Calculated properties

* gas-phase ion-pair formation e⁻ + Co(tBu-dad) → Co⁺ + tBu-dad⁻ + e⁻, tBu-dad: 1,4-di-tert-butyl-1,4-diazabutadiene: PBE0-D3(BJ)//ωB97X-D3(BJ) (remark: not checked against measurements; a ground state's spin is unsure) thermodynamic threshold energy at 0 K 9.43 eV
* gas-phase dissociative electron attachment e⁻ + TaCl2(OMe) → TaCl(OMe) + Cl⁻: B2GP-PLYP-D3(BJ)//ωB97X-D3(BJ) (remark: not checked against measurements; a ground state's spin is unsure) thermodynamic threshold energy at 0 K 1.25 eV
* reaction NbO(NH₂)₃(g) + e⁻ → NbO(NH₂)₂⁺(g) + NH₂⁻(g) + e⁻: CCSD(T)//ωB97X-D3(BJ) (remark: not checked against measurements; some of this molecule's thresholds have a large triples correction; a structure keeps a stray imaginary mode) thermodynamic threshold energy at 0 K 10.31 eV
* dissociative electron ionisation of an isolated WHCl₄ molecule giving neutral WHCl₃, Cl⁺ and 2 outgoing electrons: PBE0-D3(BJ)//ωB97X-D3(BJ) (remark: not checked against measurements) thermodynamic threshold energy at 0 K 15.92 eV